- clean GaAs(110), reaction Ga(CH3)3(g) → Ga(CH3)2* + CH3* (dissociative adsorption; Ga(CH3)2 goes to the As atom and CH3 to the Ga atom) at two top atoms that face each other across a trough (bare Ga and bare As), 1.35 nm² cell: r²SCAN+rVV10 bond distance of the new Ga-As bond in the product state 2.49 Å, bond distance of the new C-Ga bond in the product state 2.02 Å